DFT results

## ScIn₃S₆ in No. 155, ordering with R32 symmetry, 38% of pairs unlike
DFT (r2SCAN) results
ΔE vs. R3 order: -0.465 meV/atom

## HfTiSnS₆ in No. 148, ordering with R-3 symmetry, 100% of pairs unlike
optB86b-vdW results
remark: doubtful: it includes the strain energy of another functional's geometry
ΔE vs. R3 order: 0.148 meV/atom